DFT results

[r2SCAN-L] orthorhombic YbPdIr (No. 74) (remark: doubtful: the cell and its end members may not have kept one structure): energy relative to the composition-weighted average of YbIr2 and YbPd2 in their Fd-3m forms = 33.16 meV/atom
[r2SCAN-L] rhombohedral Yb2PdIr3 (No. 166) (remark: doubtful: the cell and its end members may not have kept one structure): energy relative to the composition-weighted average of YbIr2 and YbPd2 in their Fd-3m forms = 21.73 meV/atom